dissociation of adsorbed SiH3Cl into SiH3* and Cl* on the Ni/Si-terminated (111) surface of NiSi at an EtCp precoverage of 1.9 nm⁻², supercell area of 1.54 nm² by RPBE//rev-vdW-DF2 (remark: the clean surface was searched harder than the layer; it binds differently on the clean surface; the clean surface's cell may differ in width) => transition-state destabilization relative to the clean surface, both energies referenced to the gas (positive = less stable) -0.33 eV
reaction Ru(hfac)2(CO)2* → Ru(hfac)2(CO)* + CO* on Ru(0001) precovered with 15.7 Zn per nm², 1.59 nm² cell, hfac: hexafluoroacetylacetonate by RPBE//rev-vdW-DF2 (remark: it binds differently on the clean surface) => transition-state destabilization relative to the clean surface, both energies referenced to the gas (positive = less stable) 2.55 eV
reaction CH3OH* → CH3* + OH* on Rh(111) precovered with 2.5 Me-amd per nm², 1.57 nm² cell, Me-amd: N,N'-dimethylacetamidinate by RPBE//rev-vdW-DF2 (remark: the barrier may be too high, as the path starts above the reactants' lowest state; it binds differently on the clean surface; the clean surface's cell may differ in width) => transition-state destabilization relative to the clean surface, both energies referenced to the gas (positive = less stable) 0.34 eV
NbSi2(10-12) surface reaction SiH3CH3* → SiH2CH3* + H* (Si-terminated slab, 13.7 at./nm² of preadsorbed Si), supercell area of 1.53 nm² by RPBE//rev-vdW-DF2 (remark: the layer has a lower arrangement that the search missed; it binds differently on the clean surface) => transition-state destabilization relative to the clean surface, both energies referenced to the gas (positive = less stable) 1.14 eV
elementary step SiHCl3* → SiCl3* + H* on the Si termination of Mo3Si(110) at 8.9 nm⁻² C precoverage, supercell area of 1.35 nm² by RPBE//rev-vdW-DF2 (remark: the surface itself rearranges; may include a further rebuilding of the surface; it binds differently on the clean surface; the clean surface's value is doubtful) => transition-state destabilization relative to the clean surface, both energies referenced to the gas (positive = less stable) 0.68 eV
reaction SiH3Cl* → SiH3* + Cl* on Si-terminated C54-TiSi2(111) precovered with 3.9 (Cp) per nm², supercell area of 1.82 nm² by optB88-vdW//rev-vdW-DF2 (remark: the same calculation in rev-vdW-DF2 missed its lab check on clean surfaces' barriers; the layer has a lower arrangement that the search missed; the surface itself rearranges; DFT didn't follow the whole path; the clean surface's value is doubtful; the clean surface's cell may differ in width; it binds differently on the clean surface) => transition-state destabilization relative to the clean surface, both energies referenced to the gas (positive = less stable) 0.59 eV
reaction Ir(EtCp)(cod)* → Ir(cyclo[C(CHCH3)CHCHCHCH])(cod)* + H* on Ir(211) precovered with 7.7 CO per nm², 1.82 nm² cell, cod: 1,5-cyclooctadiene by optB88-vdW//rev-vdW-DF2 (remark: the same calculation in rev-vdW-DF2 missed its lab check on clean surfaces' barriers; the clean surface was searched harder than the layer; it binds differently on the clean surface) => transition-state destabilization relative to the clean surface, both energies referenced to the gas (positive = less stable) 1.95 eV
reaction Mo((CH3)3CN)2(N(CH3)2)2* → Mo((CH3)3CN)(N(CH3)2)2* + (CH3)3CN* on Mo(110) precovered with 14.3 Zn per nm², supercell area of 1.75 nm² by optB88-vdW//rev-vdW-DF2 (remark: the same calculation in rev-vdW-DF2 missed its lab check on clean surfaces' barriers; it binds differently on the clean surface) => transition-state destabilization relative to the clean surface, both energies referenced to the gas (positive = less stable) 4.90 eV
decomposition of SiHCl3* to SiCl3* + H* over Co/Si-terminated CoSi(100) in the presence of coadsorbed CO (3.4 nm⁻²), supercell area of 1.17 nm² by RPBE//rev-vdW-DF2 (remark: an earlier saddle may be higher; the clean surface's value is doubtful) => transition-state destabilization relative to the clean surface, both energies referenced to the gas (positive = less stable) 0.37 eV
SiHCl2–Cl bond-breaking step SiHCl3* → SiHCl2* + Cl* on Si-terminated CoSi2(111) with 0.7 iPr-dad nm⁻² preadsorbed, 1.49 nm² cell, iPr-dad: 1,4-diisopropyl-1,4-diazabutadiene by r2SCAN+rVV10//rev-vdW-DF2 (remark: the same calculation in rev-vdW-DF2 missed its lab check on clean surfaces' barriers; the clean surface's cell may differ in width) => transition-state destabilization relative to the clean surface, both energies referenced to the gas (positive = less stable) -0.30 eV
reaction Ru(CO)4* → Ru(CO)3* + CO* on Ru/Si-terminated CsCl-type RuSi(110) precovered with 5.1 Cl per nm², supercell area of 0.97 nm² by r2SCAN+rVV10//rev-vdW-DF2 (remark: the same calculation in rev-vdW-DF2 missed its lab check on clean surfaces' barriers; the barrier may be too high, as the path starts above the reactants' lowest state; the saddle has no imaginary mode on a rigid slab; the layer rearranges into a higher form than its reference, and a lower one may exist; the clean surface's value is doubtful) => transition-state destabilization relative to the clean surface, both energies referenced to the gas (positive = less stable) 0.72 eV
MoOCl4* → MoCl4* + O* on I-precovered, Si-terminated tetragonal MoSi2(112) (5.6 I/nm²), supercell area of 1.24 nm² by optB88-vdW//rev-vdW-DF2 (remark: the same calculation in rev-vdW-DF2 missed its lab check on clean surfaces' barriers; the barrier may be too high, as the path starts above the reactants' lowest state; the surface itself rearranges; the layer rearranges into a higher form than its reference, and a lower one may exist; the search may have missed a lower arrangement of the layer; it binds differently on the clean surface; the clean surface's value is doubtful) => transition-state destabilization relative to the clean surface, both energies referenced to the gas (positive = less stable) 2.90 eV